Simulation summary

| Formula | Symmetry | Case | Method | Remark | Result |
|---|---|---|---|---|---|
| Cu12InGaSn2 | P-6m2, #187 | - | DFT (r2SCAN) | - | density of states within about 0.4 eV of the Fermi energy 0.280 states/eV per atom; ΔE_mix vs. P-6m2 Cu6InSn and P-6m2 Cu6GaSn 2.623 meV/atom |
| Hf3BSe3 | P21/m | neutral B vacancy, 28-atom cell | DFT (r2SCAN) | - | density of states within about 0.4 eV of the Fermi energy 0.263 states/eV per atom |
| ScCo2NiC | P4/mmm, #123 | point defect v_C×, 30-atom supercell | hybrid DFT (HSE06) | - | density of states within about 0.4 eV of the Fermi energy 0.287 states/eV per atom |
| Ta2MnSe4 | P-1, #2 | point defect v_Ta×, 28-atom supercell | DFT (PBEsol) | - | density of states within about 0.4 eV of the Fermi energy 0.438 states/eV per atom; net spin magnetic moment per cell 0.043 μ_B; highest spin moment of any atom 3.846 μ_B |
| SrCa2Ga9 | R-3m | - | WC | - | density of states within about 0.4 eV of the Fermi energy 0.417 states/eV per atom |
| W3Mo | C2/m, #12 | point defect v_W× (site 2 of 3), 32-atom supercell | DFT (r2SCAN) | - | density of states within about 0.4 eV of the Fermi energy 0.482 states/eV per atom |
| Pt3Al | Pm-3m | Na substituting for Al, 1 in 8 | DFT (LDA) | - | density of states within about 0.4 eV of the Fermi energy 0.644 states/eV per atom |
| YAg8Al4 | C2/m, #12 | - | hybrid DFT (HSE06) | - | density of states within about 0.4 eV of the Fermi energy 0.287 states/eV per atom |
| Sc3PTe | P21/m, #11 | - | DFT (PBEsol) | doubtful: it relaxed to a cell whose proportions differ from the given one's by over 8% | density of states within about 0.4 eV of the Fermi energy 0.814 states/eV per atom |
| NbSn4S8Se2 | P-3m1 | - | r2SCAN+rVV10 | - | density of states within about 0.4 eV of the Fermi energy 0.171 states/eV per atom |
| TiIrSi | Pnma | - | hybrid DFT (HSE06) | - | density of states within about 0.4 eV of the Fermi energy 0.480 states/eV per atom |
| CaW2B6 | Immm, #71 | point defect Cl_B (8-fold site), 1 of 18 replaced | BEEF-vdW | - | density of states within about 0.4 eV of the Fermi energy 0.266 states/eV per atom |
| Co10NiCu | P3m1, #156 | point defect Ru_Co (site 2 of 10), x_Ru = 10% | optB88-vdW | - | density of states within about 0.4 eV of the Fermi energy 1.076 states/eV per atom; spin polarisation in the vicinity of the Fermi level -36.33 %; net spin magnetic moment per cell 13.83 μ_B; highest spin moment of any atom 1.607 μ_B |
| A15 Nb3In | - | point defect Ta_Nb, 1 of 24 replaced | DFT (r2SCAN) | doubtful: the cells may differ in a second way, such as a distortion that only some of them made, so their differences needn't come from the stated change | density of states within about 0.4 eV of the Fermi energy 1.177 states/eV per atom |
| Zr5Te4 | I4/m | - | SCAN+rVV10 | - | density of states within about 0.4 eV of the Fermi energy 0.623 states/eV per atom |
| Y3Co7Ni2 | C2/m | neutral Y-on-Ni antisite, 36-atom cell | DFT (r2SCAN) | - | density of states within about 0.4 eV of the Fermi energy 0.867 states/eV per atom; spin polarisation in the vicinity of the Fermi level -52.56 %; net spin magnetic moment per cell 26.78 μ_B; highest spin moment of any atom 1.698 μ_B |
| Mn3Co4Si | I4/mmm | As substituting for Si, 1 in 4 | r2SCAN+rVV10 | - | density of states within about 0.4 eV of the Fermi energy 0.534 states/eV per atom; spin polarisation in the vicinity of the Fermi level 70.23 %; net spin magnetic moment per cell 53 μ_B; highest spin moment of any atom 3.239 μ_B |
| IrCo7Si8 | R3 | Mn substituting for Co (site 3 of 3), 1 in 14 | BEEF-vdW | - | density of states within about 0.4 eV of the Fermi energy 0.526 states/eV per atom |
| ZrNb2Si2C5 | P3m1, #156 | - | rVV10 | - | density of states within about 0.4 eV of the Fermi energy 0.299 states/eV per atom |
| FePd9Sn2 | P4/mmm, #123 | point defect O_i×, 24-atom supercell | DFT (r2SCAN) | - | density of states within about 0.4 eV of the Fermi energy 0.487 states/eV per atom; spin polarisation in the vicinity of the Fermi level -19.98 %; net spin magnetic moment per cell 9.15 μ_B; highest spin moment of any atom 3.545 μ_B |
| Sc2IrPt3 | R-3m, #166 | - | LDA (VWN) | - | density of states within about 0.4 eV of the Fermi energy 0.892 states/eV per atom |
| Y4AsSe3 | Pm-3m | P substituting for Se, 1 in 12 | r2SCAN+SOC | - | density of states within about 0.4 eV of the Fermi energy 0.407 states/eV per atom |
| Ba2Mg17 | R-3m, #166 | point defect Ca_Ba, 1 of 4 replaced | MS2 | - | density of states within about 0.4 eV of the Fermi energy 0.501 states/eV per atom |
| CaAuAl | P31m, #157 | - | hybrid DFT (HSE06) | - | density of states within about 0.4 eV of the Fermi energy 0.407 states/eV per atom |
| MgHfAl2 | P4/mmm | neutral Mg vacancy, 32-atom cell | hybrid DFT (HSE06) | - | density of states within about 0.4 eV of the Fermi energy 0.261 states/eV per atom |
| YGa3 | C2/m, #12 | point defect He_i×, 36-atom supercell | DFT (r2SCAN) | - | density of states within about 0.4 eV of the Fermi energy 0.294 states/eV per atom |
| Ti4CuGaN2 | P-6m2, #187 | point defect Ga_N×, 32-atom supercell | WC | - | density of states within about 0.4 eV of the Fermi energy 0.601 states/eV per atom |
| Ni5GeS2 | I4/mmm | Br substituting for S, 1 in 8 | DFT (LDA) | - | density of states within about 0.4 eV of the Fermi energy 0.635 states/eV per atom; highest spin moment of any atom 0.001 μ_B |
| CrPt2Pd | P4/mmm | Ni substituting for Cr, 1 in 8 | DFT (PBEsol) | doubtful | density of states within about 0.4 eV of the Fermi energy 1.198 states/eV per atom; spin polarisation in the vicinity of the Fermi level 50.69 %; net spin magnetic moment per cell 16 μ_B; highest spin moment of any atom 2.650 μ_B |
| Ca2Cu4ZnGe3 | P-4m2 | neutral C interstitial, 30-atom cell | DFT (LDA) | - | density of states within about 0.4 eV of the Fermi energy 0.369 states/eV per atom |
| Zr6IrSb2 | P31m, #157 | point defect v_Sb×, 27-atom supercell | HISS | - | density of states within about 0.4 eV of the Fermi energy 0.636 states/eV per atom |
| Ti10BC5Si4 | P2/m, #10 | - | rMS-RPBEl | - | density of states within about 0.4 eV of the Fermi energy 0.318 states/eV per atom |